orthorhombic AlFeO$_3$ (Pna2$_1$, #33) | r2SCAN+U | shear modulus μ 91.1 GPa | Young's modulus 237 GPa | Poisson ratio 0.30 | ρ 4.39 g/cm³ | modulus of hydrostatic compression 200 GPa | universal anisotropy index (5G_V/G$_R$ + K$_V$/K$_R$ − 6) 0.09
monoclinic CrZnBaF$_7$ (P2$_1$/c, #14) | r2SCAN+U | electron DOS effective mass 9.7 m₀ | N$_C$ (300 K) 7.6e+20 cm⁻³ | separation between the lowest conduction band and the next one of the same spin 0.00 eV | ΔE from CBM to opposite-spin CBM 0.87 eV | density-of-states mass m$_d$* for holes 16 m₀ | hole effective density of states (Nv) at 300 K 1.6e+21 cm⁻³
TlAcTeO6 (P-31c) | r2SCAN + spin-orbit coupling | valence-band spin splitting 0.00 meV | k-linear spin-splitting coefficient of the valence band 0.00 eV Å | conduction-band spin splitting Δ$_c$ 0.00 meV | k-linear conduction-band spin-splitting coefficient 0.00 eV Å
tetragonal rubidium strontium fluoride (P4/mbm, #127) | r2SCAN | convex hull distance ΔE$_{hull}$ 51 meV/atom | E$_{coh}$ 4.68 eV per atom | ρ 3.78 g/cm³
tetragonal Pt$_5$MgTe (P4/mmm, #123) | r2SCAN | absorption cross section per unit volume of a small sphere in water from 400 to 700 nm 13 μm²/μm³ | absorption cross section per unit volume of a small sphere in water from 700 to 1350 nm 2.1 μm²/μm³
Tl2PaTaO6 (Fm-3m) | r2SCAN | number of electrons in occupied 6s states per Tl atom 1.8 | mean energy of the filled thallium 6s states measured from the valence band edge -3.10 eV | number of electrons in occupied 6p states per Tl atom 0.5 | mean energy of the filled thallium 6p states measured from the valence band edge -3.60 eV | number of electrons in occupied 6d states per Pa atom 1.7 | mean energy of the filled protactinium 6d states measured from the valence band edge -4.51 eV
CrSn3(PO4)6 (R3) | r2SCAN + spin-orbit coupling | valence-band spin splitting 7 meV | conduction-band spin splitting Δ$_c$ 7 meV
orthorhombic Ir$_2$MgLa$_3$ (Ibam, #72) | r2SCAN | absorption cross section per unit volume of a small sphere in water from 400 to 700 nm 19 μm²/μm³ | absorption cross section per unit volume of a small sphere in water from 700 to 1350 nm 5.7 μm²/μm³
rhombohedral CoFe$_6$Mn (R-3m, #166) | r2SCAN | real part ε$_1$ of the complex permittivity for 633 nm light -2.9 | imaginary relative permittivity (2nk) at 633 nm 18
rhombohedral Zr$_2$CBi (R-3m, #166) | r2SCAN | volume per atom 19 Å^3/atom
tetragonal SnBeK$_2$Se$_4$ (I-4, #82) | r2SCAN+rVV10 | in-plane electron effective mass m*$_{ab}$ 0.48 m₀ | effective electron mass in the c direction 0.47 m₀
orthorhombic Al$_{14}$ZnSi (Amm2, #38) | r2SCAN | shortest Al–Si bond length 2.78 Å | shortest Zn–Al bond length 2.79 Å | d$_{NN}$(Al–Al) 2.80 Å